{"compound": "TiPt2TeSSe4", "system": "sheet", "method": "hybrid DFT (HSE06)", "remark": "doubtful: it includes the strain energy of another functional's geometry", "E_mix (reference: TiPt2S2Se4 and TiPt2Te2Se4 sheets of the same type) [meV atom⁻¹]": 50.24}